Relaxed structures from a DFT study of interstitial O near the interface of HfO2/SiO2 on Si(001)

They can include metastable forms and reference structures, such as a clean host or a free molecule. Learned potentials proposed many of the starting structures, and made any amorphous part.

A periodic cell (H4Hf33O131Si122, charge -2), relaxed in r2SCAN:
290
Lattice="10.8885 0 0 0 10.8885 0 1.0762 -0.3654 37.9438" pbc="T T T"
O 2.865 2.738 0.145
O 8.327 8.122 0.182
Si 9.478 9.272 0.234
Si 4.049 3.859 0.274
Si 1.605 1.738 0.419
Si 2.02 7.056 0.35
Si 4.118 9.399 0.421
Si 7.212 6.978 0.48
Si 7.525 1.803 0.552
Si 9.197 3.588 0.6
Si 0.259 8.157 1.528
Si 2.842 0.062 1.621
Si 5.692 2.79 1.647
Si 8.506 0.028 1.701
Si 3.045 5.476 1.707
Si 5.651 8.204 1.742
Si 8.322 5.397 1.792
Si 0.117 2.777 1.855
Si 4.289 1.393 2.983
Si 9.8 6.81 2.996
Si 1.541 9.54 3.001
Si 7.054 9.587 3.045
Si 1.579 4.174 3.072
Si 4.355 6.816 3.129
Si 9.796 1.307 3.195
Si 6.941 4.117 3.159
Si 5.65 0.043 4.393
Si 8.364 2.722 4.45
Si 2.947 2.758 4.388
Si 0.231 5.509 4.447
Si 2.928 8.205 4.396
Si 8.423 8.184 4.377
Si 0.272 -0.035 4.501
Si 5.661 5.483 4.541
Si 1.622 1.391 5.804
Si 6.996 1.382 5.801
Si 4.269 4.101 5.821
Si 9.749 4.111 5.789
Si 1.582 6.865 5.8
Si 7.074 6.855 5.818
Si 9.751 9.518 5.812
Si 4.302 9.562 5.778
Si 8.38 0.019 7.138
Si 2.971 0.041 7.183
Si 0.23 2.752 7.154
Si 5.653 2.751 7.167
Si 2.927 5.495 7.159
Si 8.41 5.473 7.186
Si 0.223 8.184 7.189
Si 5.681 8.213 7.159
Si 9.733 1.386 8.506
Si 1.576 4.141 8.522
Si 7.017 4.107 8.531
Si 4.312 6.835 8.521
Si 1.588 9.556 8.532
Si 7.044 9.572 8.535
Si 4.326 1.405 8.562
Si 9.76 6.835 8.569
Si 11.078 0.013 9.87
Si 5.716 0.055 9.909
Si 8.37 2.735 9.893
Si 2.963 2.813 9.881
Si 5.66 5.471 9.899
Si 11.115 5.473 9.924
Si 2.973 8.21 9.896
Si 8.383 8.205 9.918
Si 1.563 1.424 11.136
Si 9.708 4.112 11.244
Si 4.374 9.569 11.246
Si 7.044 1.396 11.337
Si 4.329 4.133 11.324
Si 1.61 6.849 11.264
Si 7.007 6.834 11.266
Si 9.722 9.575 11.309
Si 2.99 0.133 12.45
Si 11.054 2.686 12.524
Si 8.334 5.455 12.625
Si 11.137 8.216 12.618
Si 5.708 2.784 12.72
Si 2.982 5.543 12.672
Si 5.697 8.201 12.68
Si 8.378 0.029 12.751
Si 1.546 4.07 13.797
Si 1.674 9.68 13.793
Si 9.754 6.823 13.932
Si 4.296 1.368 13.991
Si 9.724 1.448 14.058
Si 7.073 4.103 14.133
Si 4.288 6.934 14.126
Si 7.033 9.525 14.171
Si 10.934 5.213 15.143
Si 0.537 0.282 15.201
Si 2.662 2.576 15.19
Si 3.293 8.813 15.245
Si 5.12 10.433 15.267
Si 5.907 5.765 15.398
Si 8.284 7.88 15.445
Si 8.681 2.982 15.64
O 1.603 1.435 15.7
O 9.877 4.148 15.796
O 7.094 6.826 15.779
H 0.855 5.928 16.16
O 3.138 3.399 16.515
O 11.194 10.257 16.546
H 5.406 -0.033 16.669
O 2.506 8.687 16.712
O 9.162 1.736 16.795
O 5.224 5.456 16.838
O 7.546 3.42 16.896
O 9.01 8.137 16.904
Si 1.315 9.456 17.537
Si 8.336 2.494 17.99
Si 2.625 3.635 18.039
O 1.063 4.079 18.042
O 10.065 5.961 18.041
Si 9.848 7.561 18.174
O 11.266 8.352 18.288
Si 5 5.55 18.425
O 2.051 10.478 18.561
Si 10.573 4.572 18.739
O 3.561 4.802 18.689
O 2.773 2.208 18.793
O 9.408 3.43 18.812
O 7.425 1.57 18.972
O 5.124 7.079 19.025
O 6.158 4.702 19.208
Si 2.091 0.923 19.503
O 8.971 7.793 19.547
O 11.427 1.306 19.815
O 6.626 9.971 19.866
Si 7.482 0.448 20.177
O 9.112 0.223 20.345
O 10.86 4.892 20.291
Hf 5.877 8.179 20.511
Si 6.43 4.706 20.8
O 2.866 0.617 20.873
Si 10.375 0.996 20.98
O 7.853 4.14 21.239
Si 9.056 7.918 21.162
O 6.373 6.266 21.324
O 5.209 3.888 21.503
O 7.048 1.058 21.604
O 3.366 5.764 21.619
O 10.156 8.858 21.738
Hf 9.76 4.41 21.804
O 4.335 8.232 21.819
O 7.576 8.327 21.775
O 10.07 2.366 21.869
O 9.215 6.472 21.946
O 1.665 7.807 21.954
O 11.03 0.216 22.25
O 2.748 3.164 22.21
Si 3.851 4.329 22.221
Si 3.092 7.218 22.268
O 4.937 -0.218 22.672
Hf 3.202 0.985 22.776
Hf 0.687 9.2 23.064
O 11.283 4.804 23.152
Hf 7.503 6.587 23.214
O 2.545 9.945 23.346
Hf 6.449 0.876 23.47
O 4.88 2.146 23.681
O 1.563 1.758 23.768
O 6.435 4.964 23.795
Hf 10.429 1.499 23.886
O 3.775 4.629 23.862
O 8.845 4.832 23.919
O 3.337 7.224 23.94
O 8.392 1.985 23.976
O 5.87 7.547 24.015
Hf 4.497 9.201 23.993
Hf 1.817 3.77 24.167
O 11.452 7.78 24.563
Hf 10.395 5.997 24.701
O 8.682 7.396 24.707
O 10.609 10.568 24.692
O 6.284 10.105 24.751
Hf 7.502 3.577 24.959
Hf 5.027 5.913 24.957
O 3.723 0.401 25.099
O 10.95 3.051 25.245
O 1.343 5.474 25.468
O 6.562 1.632 25.554
Hf 4.526 2.229 25.756
O 2.679 3.015 25.923
O 5.592 4.032 25.944
Hf 2.147 7.317 25.922
O 3.7 8.779 25.916
O 6.667 6.28 26.327
O 3.734 6.034 26.472
O 8.583 9.734 26.483
O 9.732 5.976 26.576
Hf 6.805 -0.238 26.659
Hf 8.269 7.56 26.704
Hf 10.506 10.399 26.733
O 1.43 0.752 26.844
O 1.258 9.093 26.807
Hf 3.018 10.456 26.828
O 7.972 3.726 26.88
O 9.902 1.421 27.021
Hf 0.905 2.694 27.118
O 4.695 0.843 27.375
O 6.427 8.843 27.515
Hf 6.476 4.881 27.852
O 1.919 6.897 28.021
O 9.957 7.92 27.976
O 7.256 1.071 28.173
O 10.353 3.893 28.186
Hf 8.838 2.468 28.334
O 2.189 3.797 28.313
O 4.872 3.609 28.419
Hf 3.336 5.474 28.444
O 7.995 6.139 28.534
Hf 9.922 5.844 28.702
O 5.188 6.372 28.82
O 2.773 9.673 28.811
O 10.608 10.309 28.844
Hf 0.821 8.492 28.919
Hf 5.573 1.808 29.177
O 0.913 1.852 29.35
Hf 5.73 8.325 29.337
O 7.264 3.429 29.382
O 5.372 10.473 29.697
O 3.694 1.479 29.895
O 11.044 6.931 30.084
O 9.255 1.855 30.246
Hf 2.35 2.966 30.169
O 7.346 8.216 30.331
O 2.901 5.118 30.358
Hf 10.878 0.475 30.542
Hf 3.539 10.331 30.487
O 9.514 4.636 30.741
O 0.953 9.347 30.843
O 4.372 8.443 30.863
O 5.836 2.467 31.233
Hf 7.906 3.22 31.35
O 1.921 0.836 31.611
O 1.052 3.686 31.633
Si 10.566 4.489 31.945
Si 7.695 8.405 31.895
O 3.498 3.379 32.051
O 7.067 4.904 32.069
Hf 11.156 7.859 32.084
O 2.38 7.204 32.243
O 9.161 7.85 32.153
O 9.875 0.066 32.254
O 7.449 9.945 32.305
Hf 2.502 5.177 32.423
Si 4.818 2.587 32.501
O 7.819 1.703 32.621
O 11.221 5.81 32.596
O 6.502 7.577 32.726
O 3.208 9.828 32.695
Si 8.407 0.236 32.903
O 4.236 1.123 32.916
O 4.725 5.935 32.93
Hf 4.052 7.943 32.914
Si 2.733 0.463 32.987
O 9.783 3.579 33.074
Si 6.374 5.927 33.07
O 5.429 3.308 33.838
O 11.185 8.701 33.895
O 1.92 0.763 34.322
O 2.434 5.197 34.399
O 8.265 0.063 34.534
O 7.185 5.834 34.492
Si 9.989 3.435 34.724
O 3.417 7.619 34.791
O 11.51 2.876 35.087
O 9.256 7.46 35.229
O 3.485 2.53 35.342
O 8.794 2.507 35.259
O 9.634 4.907 35.286
Si 10.756 8.131 35.33
Si 1.956 1.942 35.444
Si 5.111 2.791 35.364
Si 2.447 6.455 35.411
Si 7.816 1.238 35.546
O 6.203 1.568 35.517
Si 8.48 6.056 35.459
O 11.826 6.979 35.714
O 5.441 3.798 36.61
O 10.807 9.217 36.577
O 1.868 1.259 36.916
O 2.88 5.903 36.886
O 7.861 6.003 36.965
O 8.16 0.782 37.053
H 10.764 3.653 37.218
H 5.845 9.612 37.158
O 4.115 7.9 37.875

A periodic cell (H4Hf33O131Si122), relaxed in r2SCAN:
290
Lattice="10.8885 0 0 0 10.8885 0 1.0762 -0.3654 37.9438" pbc="T T T"
O 2.867 2.742 0.126
O 8.331 8.124 0.178
Si 9.475 9.28 0.243
Si 4.047 3.868 0.268
Si 1.605 1.745 0.404
Si 2.018 7.06 0.36
Si 4.118 9.399 0.395
Si 7.214 6.982 0.48
Si 7.526 1.81 0.551
Si 9.198 3.592 0.584
Si 0.258 8.163 1.523
Si 2.844 0.065 1.593
Si 5.691 2.797 1.633
Si 8.503 0.035 1.696
Si 3.047 5.478 1.703
Si 5.649 8.211 1.723
Si 0.117 2.782 1.838
Si 8.326 5.398 1.778
Si 4.289 1.393 2.956
Si 9.802 6.81 2.978
Si 1.547 9.546 2.979
Si 7.051 9.589 3.027
Si 6.944 4.118 3.14
Si 1.579 4.175 3.053
Si 4.361 6.82 3.11
Si 9.802 1.31 3.176
Si 8.423 8.184 4.35
Si 5.648 0.044 4.365
Si 8.368 2.722 4.422
Si 2.948 2.755 4.357
Si 0.234 5.508 4.422
Si 2.931 8.206 4.367
Si 0.277 -0.035 4.475
Si 5.665 5.485 4.516
Si 4.304 9.56 5.745
Si 1.626 1.39 5.771
Si 7 1.381 5.764
Si 4.27 4.099 5.783
Si 9.753 4.109 5.756
Si 1.588 6.864 5.765
Si 7.078 6.854 5.787
Si 9.754 9.516 5.777
Si 2.972 0.037 7.142
Si 8.382 0.016 7.096
Si 0.234 2.747 7.114
Si 5.658 2.75 7.121
Si 2.93 5.491 7.118
Si 8.414 5.469 7.146
Si 0.226 8.179 7.146
Si 5.682 8.21 7.12
Si 4.336 1.4 8.506
Si 9.737 1.381 8.46
Si 1.582 4.135 8.476
Si 7.021 4.103 8.482
Si 4.315 6.829 8.476
Si 9.765 6.827 8.521
Si 1.591 9.548 8.483
Si 7.048 9.566 8.488
Si 11.078 0 9.814
Si 8.37 2.728 9.838
Si 2.978 2.806 9.82
Si 5.671 5.467 9.847
Si 2.973 8.201 9.842
Si 5.715 0.047 9.853
Si 11.119 5.464 9.871
Si 8.39 8.197 9.862
Si 1.586 1.402 11.057
Si 9.705 4.106 11.185
Si 1.607 6.841 11.205
Si 7.012 6.838 11.21
Si 4.376 9.559 11.184
Si 7.048 1.381 11.274
Si 4.34 4.126 11.258
Si 9.728 9.557 11.252
Si 2.99 0.11 12.39
Si 11.089 2.679 12.418
Si 5.699 2.752 12.648
Si 2.99 5.537 12.592
Si 8.361 5.485 12.567
Si 5.705 8.207 12.618
Si 11.133 8.197 12.565
Si 8.351 -0.019 12.681
Si 1.557 4.063 13.701
Si 1.692 9.63 13.734
Si 4.302 1.334 13.924
Si 9.811 1.345 13.907
Si 9.756 6.841 13.922
Si 7.03 4.147 14.023
Si 4.278 6.946 14.033
Si 7.024 9.506 14.147
Si 2.646 2.537 15.062
Si 10.966 5.209 15.058
Si 0.579 0.205 15.151
Si 8.758 2.993 15.16
Si 3.304 8.797 15.21
Si 5.118 10.424 15.235
Si 5.869 5.799 15.308
Si 8.266 7.873 15.454
O 1.586 1.412 15.603
O 9.871 4.108 15.657
O 7.09 6.785 15.762
H 0.872 5.831 16.14
O 3.074 3.341 16.41
O 8.216 2.213 16.496
H 5.39 -0.028 16.635
O 11.219 10.27 16.552
O 5.11 5.469 16.716
O 2.51 8.67 16.672
O 8.944 8.136 16.934
Si 1.311 9.387 17.521
O 6.5 3.61 17.821
Si 7.891 2.801 17.964
Si 2.607 3.408 17.958
O 10.071 5.957 17.962
O 1.093 4.023 18.083
Si 5.326 4.69 18.106
Si 9.815 7.543 18.18
O 11.253 8.282 18.223
O 9.249 3.538 18.473
O 2.673 1.935 18.595
O 3.85 4.231 18.628
Si 10.529 4.551 18.64
O 1.995 10.29 18.675
O 7.489 1.611 18.967
O 5.96 5.576 19.302
O 6.374 9.145 19.342
Si 2.065 0.777 19.527
O 9.044 7.758 19.611
O 11.431 1.26 19.876
O 6.384 10.423 20.107
O 10.72 4.789 20.218
Si 7.554 0.753 20.298
O 9.089 0.291 20.478
Si 6.368 5.176 20.819
O 2.905 0.589 20.887
Si 10.394 1.05 21.069
O 7.815 4.522 21.085
Si 9.159 8.012 21.208
Hf 5.905 8.748 21.269
O 5.258 4.145 21.434
O 6.331 6.639 21.54
O 10.317 8.973 21.62
O 7.033 1.343 21.673
O 3.223 5.751 21.68
Hf 9.711 4.493 21.826
O 10.028 2.44 21.892
O 4.1 8.222 21.948
O 7.793 8.602 21.975
O 9.272 6.6 22.064
O 2.831 3.134 22.18
Si 3.868 4.357 22.202
O 1.504 7.683 22.176
O 11.029 0.291 22.346
Si 2.962 7.163 22.409
O 5.292 10.337 22.591
Hf 3.151 1.014 22.803
Hf 0.656 9.234 23.148
O 11.28 4.824 23.15
Hf 7.553 6.644 23.336
O 2.541 9.953 23.316
Hf 6.528 0.848 23.559
O 4.88 1.989 23.615
O 1.581 1.804 23.751
O 6.457 5.011 23.827
O 3.823 4.597 23.859
O 8.845 4.869 23.944
Hf 10.42 1.541 23.971
O 8.392 1.974 24.011
O 3.308 7.188 24.075
O 5.853 7.611 24.055
Hf 4.419 9.191 24.125
Hf 1.829 3.819 24.178
Hf 10.411 6.027 24.747
O 11.434 7.825 24.683
O 10.609 10.6 24.741
O 8.707 7.454 24.789
O 6.216 10.13 24.891
Hf 7.491 3.603 25.008
Hf 5.019 5.918 24.995
O 3.712 0.336 25.067
O 10.979 3.076 25.263
O 1.359 5.474 25.48
O 6.561 1.658 25.551
Hf 4.521 2.206 25.744
O 2.696 3.013 25.911
O 5.577 4.008 25.933
Hf 2.138 7.312 26.02
O 3.695 8.769 26.036
O 6.681 6.269 26.331
O 3.743 6.015 26.52
O 8.586 9.764 26.533
O 9.761 5.988 26.615
Hf 6.8 -0.253 26.76
Hf 8.278 7.582 26.788
Hf 10.504 10.417 26.798
O 1.438 0.773 26.85
O 7.98 3.749 26.903
O 1.262 9.117 26.877
Hf 3.003 10.468 26.907
O 9.909 1.45 27.035
Hf 0.922 2.713 27.165
O 4.676 0.88 27.364
O 6.475 8.809 27.561
Hf 6.493 4.908 27.893
O 9.957 7.937 28.025
O 1.932 6.901 28.083
O 7.252 1.125 28.193
O 10.371 3.91 28.206
O 2.223 3.788 28.329
Hf 8.859 2.49 28.379
O 4.889 3.653 28.447
Hf 3.362 5.467 28.502
O 8.003 6.167 28.555
Hf 9.935 5.85 28.758
O 5.21 6.378 28.856
O 2.755 9.718 28.87
O 10.599 10.33 28.879
Hf 11.706 8.508 28.981
Hf 5.583 1.869 29.208
O 0.91 1.862 29.351
O 7.283 3.465 29.404
Hf 5.751 8.32 29.393
O 5.396 10.48 29.667
O 3.713 1.502 29.903
O 11.052 6.933 30.118
Hf 2.341 2.963 30.208
O 9.262 1.878 30.274
O 2.895 5.104 30.39
O 7.368 8.203 30.371
Hf 3.59 10.358 30.523
Hf 10.883 0.487 30.588
O 9.522 4.664 30.741
O 4.387 8.464 30.889
O 0.907 9.359 30.888
O 5.835 2.5 31.238
Hf 7.912 3.242 31.395
O 1.929 0.855 31.608
O 1.039 3.684 31.657
Si 7.697 8.402 31.94
Si 10.561 4.502 31.959
O 3.485 3.373 32.08
O 7.059 4.927 32.074
Hf 11.151 7.863 32.139
O 9.158 7.841 32.204
O 9.866 0.092 32.28
O 2.381 7.206 32.259
O 7.448 9.95 32.315
Si 4.818 2.592 32.514
Hf 2.499 5.179 32.465
O 7.792 1.705 32.629
O 11.221 5.811 32.626
O 3.194 9.833 32.699
O 6.486 7.588 32.756
Si 8.393 0.245 32.923
O 4.248 1.109 32.886
O 4.712 5.939 32.949
Si 2.733 0.471 32.995
Hf 4.042 7.948 32.956
O 9.742 3.591 33.063
Si 6.362 5.935 33.093
O 5.435 3.31 33.843
O 11.189 8.72 33.925
O 1.915 0.775 34.318
O 2.423 5.2 34.427
O 8.248 0.066 34.547
O 7.177 5.835 34.505
Si 9.969 3.439 34.723
O 3.401 7.621 34.814
O 11.495 2.882 35.061
O 9.248 7.47 35.235
O 3.476 2.543 35.322
O 8.773 2.514 35.254
O 9.628 4.915 35.276
Si 1.945 1.96 35.437
Si 5.104 2.799 35.372
Si 2.429 6.457 35.441
Si 10.745 8.142 35.356
O 6.186 1.569 35.526
Si 8.476 6.063 35.466
Si 7.799 1.243 35.558
O 11.81 6.984 35.733
O 5.436 3.816 36.605
O 10.802 9.235 36.589
O 1.858 1.277 36.905
O 2.865 5.895 36.904
O 7.86 6.001 36.969
O 8.154 0.785 37.057
H 5.843 9.604 37.127
H 10.763 3.652 37.2
O 4.113 7.896 37.863

A periodic cell (H4Hf33O131Si122), relaxed in r2SCAN:
290
Lattice="10.8885 0 0 0 10.8885 0 1.0762 -0.3654 37.9438" pbc="T T T"
O 2.849 2.74 0.142
O 8.31 8.126 0.186
Si 9.463 9.272 0.238
Si 4.035 3.859 0.271
Si 1.589 1.739 0.407
Si 2.003 7.051 0.352
Si 4.098 9.396 0.402
Si 7.512 1.802 0.548
Si 7.198 6.976 0.474
Si 9.181 3.587 0.587
Si 0.24 8.15 1.522
Si 2.823 0.059 1.602
Si 5.674 2.785 1.636
Si 8.486 0.026 1.696
Si 3.028 5.471 1.704
Si 5.629 8.202 1.724
Si 0.097 2.773 1.842
Si 8.305 5.393 1.78
Si 4.267 1.388 2.963
Si 9.779 6.804 2.981
Si 1.521 9.538 2.982
Si 7.029 9.583 3.028
Si 6.921 4.113 3.142
Si 1.556 4.17 3.056
Si 4.336 6.815 3.114
Si 9.776 1.305 3.183
Si 5.623 0.037 4.37
Si 2.922 2.749 4.363
Si 8.339 2.718 4.429
Si 0.206 5.502 4.428
Si 2.903 8.2 4.373
Si 8.396 8.177 4.354
Si 0.249 -0.043 4.48
Si 5.639 5.477 4.519
Si 1.597 1.384 5.777
Si 6.968 1.378 5.772
Si 4.242 4.095 5.79
Si 9.722 4.106 5.764
Si 7.048 6.849 5.792
Si 1.556 6.86 5.773
Si 9.724 9.511 5.784
Si 4.274 9.556 5.752
Si 8.35 0.013 7.102
Si 0.201 2.741 7.121
Si 5.621 2.743 7.134
Si 2.899 5.486 7.123
Si 5.65 8.203 7.126
Si 2.939 0.031 7.153
Si 8.38 5.465 7.156
Si 11.081 8.174 7.157
Si 4.293 1.395 8.524
Si 9.702 1.376 8.469
Si 1.548 4.131 8.48
Si 6.984 4.098 8.493
Si 4.278 6.826 8.484
Si 9.729 6.825 8.534
Si 1.554 9.546 8.498
Si 7.011 9.566 8.491
Si 11.039 -0.001 9.832
Si 8.333 2.721 9.848
Si 2.924 2.799 9.838
Si 5.677 0.037 9.864
Si 5.627 5.462 9.856
Si 11.088 5.458 9.877
Si 2.935 8.195 9.855
Si 8.351 8.205 9.87
Si 1.529 1.404 11.094
Si 9.677 4.097 11.188
Si 1.568 6.836 11.22
Si 6.966 6.846 11.207
Si 4.332 9.556 11.2
Si 7.01 1.371 11.283
Si 4.287 4.123 11.268
Si 9.685 9.562 11.273
Si 2.947 0.109 12.41
Si 11.023 2.673 12.472
Si 8.336 5.498 12.536
Si 5.647 2.739 12.642
Si 2.937 5.525 12.617
Si 5.656 8.197 12.634
Si 11.093 8.196 12.578
Si 8.309 -0.013 12.713
Si 1.501 4.059 13.744
Si 1.643 9.635 13.753
Si 4.258 1.334 13.947
Si 9.711 6.836 13.925
Si 9.731 1.356 13.991
Si 7.002 4.156 13.956
Si 4.224 6.936 14.057
Si 6.973 9.5 14.159
Si 2.603 2.533 15.097
Si 10.898 5.208 15.092
Si 0.53 0.206 15.182
Si 8.647 3.035 15.217
Si 3.248 8.791 15.232
Si 5.86 5.772 15.258
Si 5.069 10.416 15.255
Si 8.218 7.865 15.452
O 1.549 1.403 15.641
O 9.791 4.122 15.702
O 7.04 6.776 15.769
H 0.79 5.849 16.173
O 3.045 3.336 16.447
O 7.937 2.39 16.544
O 11.164 10.251 16.568
H 5.348 -0.043 16.657
O 5.184 5.289 16.674
O 2.451 8.649 16.69
O 8.897 8.115 16.934
Si 1.257 9.376 17.544
Si 2.532 3.42 17.981
O 9.983 5.928 18.002
Si 7.814 2.737 18.118
O 1.019 4.015 18.067
Si 5.233 4.654 18.118
Si 9.757 7.524 18.187
O 11.195 8.265 18.242
O 6.422 3.599 18.31
O 9.211 3.468 18.517
O 2.643 1.964 18.636
O 3.749 4.324 18.649
Si 10.462 4.519 18.672
O 1.961 10.302 18.664
O 7.479 1.425 18.956
O 5.523 7.093 19.25
O 5.959 5.696 19.296
Si 2.014 0.783 19.541
O 8.944 7.762 19.599
O 11.372 1.247 19.852
O 6.605 10.04 19.978
O 10.708 4.764 20.235
Si 7.49 0.486 20.278
O 9.084 0.191 20.486
Hf 5.971 8.364 20.811
O 2.845 0.592 20.892
Si 6.435 4.991 20.923
O 7.851 4.311 20.985
Si 10.35 0.997 21.061
Si 9.118 7.949 21.212
O 5.22 4.031 21.348
O 7.029 1.201 21.636
O 3.376 5.827 21.607
O 6.396 6.443 21.582
O 10.277 8.869 21.681
O 10.033 2.398 21.89
Hf 9.741 4.439 21.871
O 4.314 8.295 21.931
O 7.695 8.463 21.915
O 9.218 6.51 22.009
O 1.668 7.81 22.032
O 2.805 3.18 22.155
Si 3.86 4.38 22.174
O 11.017 0.246 22.329
Si 3.097 7.245 22.342
O 4.991 -0.219 22.683
Hf 3.232 0.994 22.795
O 11.31 4.821 23.135
Hf 0.704 9.225 23.128
Hf 7.585 6.675 23.403
O 2.555 9.973 23.378
Hf 6.469 0.914 23.521
O 4.89 2.163 23.691
O 1.594 1.795 23.751
O 3.823 4.656 23.813
O 6.488 4.995 23.785
Hf 10.451 1.525 23.962
O 8.418 2.023 24.002
O 8.876 4.881 23.959
O 3.374 7.23 24.002
O 5.906 7.603 24.106
Hf 4.509 9.244 24.072
Hf 1.862 3.793 24.164
O 11.5 7.792 24.615
O 10.639 10.588 24.736
Hf 10.46 6.003 24.771
O 8.797 7.473 24.8
O 6.315 10.138 24.787
Hf 7.519 3.602 25.007
Hf 5.051 5.916 24.971
O 3.768 0.396 25.111
O 10.995 3.1 25.253
O 1.415 5.479 25.469
O 6.587 1.659 25.575
Hf 4.553 2.236 25.801
O 2.717 3.037 25.909
O 5.613 4.043 25.926
Hf 2.192 7.333 25.976
O 3.729 8.797 25.977
O 6.755 6.252 26.302
O 3.788 6.045 26.496
O 8.618 9.761 26.536
O 9.805 5.98 26.631
Hf 6.832 -0.237 26.706
O 1.468 0.779 26.85
Hf 8.316 7.588 26.797
O 1.286 9.11 26.849
Hf 10.537 10.422 26.786
O 8.009 3.735 26.908
Hf 3.039 10.473 26.882
O 9.938 1.454 27.017
Hf 0.94 2.718 27.146
O 4.729 0.843 27.392
O 6.481 8.823 27.532
Hf 6.521 4.896 27.876
O 9.982 7.931 28.035
O 1.97 6.908 28.052
O 7.295 1.087 28.19
O 10.394 3.9 28.212
O 2.242 3.791 28.321
Hf 8.881 2.474 28.372
O 4.922 3.601 28.39
Hf 3.378 5.472 28.474
O 8.027 6.16 28.553
Hf 9.957 5.839 28.763
O 5.234 6.366 28.831
O 2.793 9.7 28.849
O 10.636 10.326 28.87
Hf 0.854 8.501 28.962
Hf 5.615 1.827 29.202
O 0.935 1.859 29.353
O 7.302 3.445 29.398
Hf 5.762 8.325 29.366
O 5.419 10.475 29.697
O 3.733 1.491 29.901
O 11.098 6.923 30.109
Hf 2.37 2.961 30.193
O 9.287 1.871 30.274
O 7.377 8.206 30.348
O 2.941 5.106 30.371
Hf 3.597 10.347 30.514
Hf 10.909 0.483 30.579
O 9.54 4.661 30.742
O 4.4 8.448 30.874
O 0.949 9.353 30.874
O 5.856 2.489 31.239
Hf 7.931 3.23 31.384
O 1.949 0.849 31.611
O 1.065 3.695 31.64
Si 7.717 8.398 31.915
Si 10.584 4.501 31.955
O 3.506 3.37 32.07
O 7.081 4.915 32.069
Hf 11.175 7.861 32.121
O 9.181 7.838 32.17
O 9.891 0.079 32.274
O 2.4 7.205 32.252
O 7.471 9.942 32.305
Hf 2.523 5.179 32.445
Si 4.836 2.59 32.511
O 7.82 1.699 32.628
O 11.239 5.812 32.622
O 6.512 7.58 32.738
O 3.222 9.829 32.697
Si 8.417 0.236 32.915
O 4.264 1.113 32.902
O 4.732 5.935 32.935
Hf 4.066 7.944 32.939
Si 2.754 0.466 32.994
O 9.773 3.584 33.061
Si 6.382 5.929 33.078
O 5.443 3.312 33.844
O 11.197 8.714 33.916
O 1.929 0.765 34.317
O 2.443 5.194 34.412
O 8.264 0.057 34.541
O 7.188 5.83 34.497
Si 9.985 3.433 34.719
O 3.424 7.613 34.804
O 11.509 2.877 35.068
O 9.261 7.459 35.232
O 3.486 2.532 35.333
O 8.791 2.505 35.252
O 9.637 4.906 35.278
Si 10.757 8.133 35.345
Si 1.955 1.949 35.435
Si 5.113 2.792 35.367
Si 2.447 6.452 35.423
Si 7.812 1.237 35.546
O 6.199 1.566 35.52
Si 8.486 6.054 35.459
O 11.829 6.981 35.722
O 5.436 3.801 36.613
O 10.803 9.22 36.588
O 1.856 1.266 36.906
O 2.872 5.888 36.894
O 7.861 5.995 36.961
O 8.156 0.779 37.051
H 5.824 9.607 37.138
H 10.752 3.646 37.207
O 4.091 7.897 37.871
